{"compound": "SnGa2Se4", "space_group": "Cccm", "method": "r2SCAN and r2SCAN+rVV10", "remark": "has imaginary modes", "clamped-ion dielectric permittivity ε(∞)": 9.68, "optical refractive index": 3.11, "birefringence": 0.109, "normal-incidence reflectivity from ε∞": 0.264, "electronic polarizability volume [Å³ per formula unit]": 31.5, "highest polar longitudinal optical phonon frequency [1/cm]": 278}
{"compound": "Ag2SrO2", "space_group": "I41/amd", "method": "r2SCAN", "clamped-ion dielectric permittivity ε(∞)": 5.49, "ionic dielectric constant": 20.4, "optical refractive index": 2.34, "birefringence": 0.077, "normal-incidence reflectivity from ε∞": 0.161, "electronic polarizability volume [Å³ per formula unit]": 11.9}
{"compound": "IrScO4", "space_group": "P21/c", "method": "HSE06", "clamped-ion dielectric permittivity ε(∞)": 10.5, "optical refractive index": 3.24, "birefringence": 0.772, "normal-incidence reflectivity from ε∞": 0.279, "electronic polarizability volume [Å³ per formula unit]": 12.2}
{"compound": "chalcopyrite silver gallium disulfide", "method": "r2SCAN", "clamped-ion dielectric permittivity ε(∞)": 6.25, "ionic dielectric constant": 2.78, "optical refractive index": 2.50, "birefringence": 0.060, "normal-incidence reflectivity from ε∞": 0.184, "electronic polarizability volume [Å³ per formula unit]": 13.1, "experiment": "electronic permittivity = 5.7 (chalcopyrite), refractive index = 2.32 (chalcopyrite), size of the birefringence = 0.054 (at 10600 nm)"}
{"compound": "Fe2C2N3H3F5", "space_group": "C2/c", "method": "HSE06", "clamped-ion dielectric permittivity ε(∞)": 8.24, "optical refractive index": 2.87, "birefringence": 2.045, "normal-incidence reflectivity from ε∞": 0.233, "electronic polarizability volume [Å³ per formula unit]": 27.1}
{"compound": "ditantalum pentoxide", "space_group": "Pbam", "method": "HSE06", "clamped-ion dielectric permittivity ε(∞)": 3.42, "optical refractive index": 1.85, "birefringence": 0.180, "normal-incidence reflectivity from ε∞": 0.089, "electronic polarizability volume [Å³ per formula unit]": 12.9, "experiment": "Ta2O5 (phase not stated): electronic permittivity = 4.84 (refractive index squared), refractive index = 2.24 (single crystal, at 514.5 nm)"}
{"compound": "silver orthothioantimonite", "space_group": "P21/c", "method": "HSE06", "clamped-ion dielectric permittivity ε(∞)": 7.53, "optical refractive index": 2.74, "birefringence": 0.048, "normal-incidence reflectivity from ε∞": 0.217, "electronic polarizability volume [Å³ per formula unit]": 25.4, "experiment": "Ag3SbS3 (pyrargyrite, R3c): refractive index = 3.1 (at 589 nm), size of the birefringence = 0.203 (at 589 nm)"}
{"compound": "BaVF7", "space_group": "P21/m", "method": "r2SCAN", "clamped-ion dielectric permittivity ε(∞)": 2.77, "ionic dielectric constant": 8.48, "optical refractive index": 1.67, "birefringence": 0.059, "normal-incidence reflectivity from ε∞": 0.062, "electronic polarizability volume [Å³ per formula unit]": 10.9}
{"compound": "caesium tetrachlorogallate", "space_group": "Pnma", "method": "r2SCAN and r2SCAN+rVV10", "clamped-ion dielectric permittivity ε(∞)": 2.58, "optical refractive index": 1.61, "birefringence": 0.008, "normal-incidence reflectivity from ε∞": 0.054, "electronic polarizability volume [Å³ per formula unit]": 15.5, "highest polar longitudinal optical phonon frequency [1/cm]": 405}
{"compound": "Li3Gd(BO3)2", "space_group": "P21/c", "method": "r2SCAN and HSE06", "clamped-ion dielectric permittivity ε(∞)": 2.75, "ionic dielectric constant": 4.84, "optical refractive index": 1.66, "birefringence": 0.066, "normal-incidence reflectivity from ε∞": 0.061, "electronic polarizability volume [Å³ per formula unit]": 11.0}
{"compound": "ScZn2SbO6", "space_group": "R3", "method": "HSE06", "clamped-ion dielectric permittivity ε(∞)": 3.96, "optical refractive index": 1.99, "birefringence": 0.030, "normal-incidence reflectivity from ε∞": 0.109, "electronic polarizability volume [Å³ per formula unit]": 13.1}
{"compound": "silicon(IV) oxide", "space_group": "C222", "method": "r2SCAN", "clamped-ion dielectric permittivity ε(∞)": 1.95, "ionic dielectric constant": 1.36, "optical refractive index": 1.40, "birefringence": 0.024, "normal-incidence reflectivity from ε∞": 0.027, "electronic polarizability volume [Å³ per formula unit]": 3.00, "experiment": "SiO2 (phase not stated): electronic permittivity = 2.3 (from n squared); SiO2 (quartz (amethyst), P3121): size of the birefringence = 0.009 (single crystal); SiO2 (quartz, P3121): refractive index = 1.553 (at 589.3 nm, 293 K)"}
{"compound": "AgLaO2", "space_group": "R-3m", "method": "r2SCAN", "clamped-ion dielectric permittivity ε(∞)": 4.48, "ionic dielectric constant": 7.04, "optical refractive index": 2.12, "birefringence": 0.060, "normal-incidence reflectivity from ε∞": 0.128, "electronic polarizability volume [Å³ per formula unit]": 9.96}
{"compound": "TaHfLaO6", "space_group": "P-31c", "method": "r2SCAN", "clamped-ion dielectric permittivity ε(∞)": 4.12, "ionic dielectric constant": 20.5, "optical refractive index": 2.03, "birefringence": 0.157, "normal-incidence reflectivity from ε∞": 0.115, "electronic polarizability volume [Å³ per formula unit]": 15.7}
{"compound": "SrDy2O4", "space_group": "Pnma", "method": "HSE06", "clamped-ion dielectric permittivity ε(∞)": 3.72, "optical refractive index": 1.93, "birefringence": 0.047, "normal-incidence reflectivity from ε∞": 0.101, "electronic polarizability volume [Å³ per formula unit]": 11.6}
{"compound": "half-Heusler SnPtTh", "method": "r2SCAN", "clamped-ion dielectric permittivity ε(∞)": 21.9, "ionic dielectric constant": 2.49, "optical refractive index": 4.68, "birefringence": 0.000, "normal-incidence reflectivity from ε∞": 0.420, "electronic polarizability volume [Å³ per formula unit]": 16.4}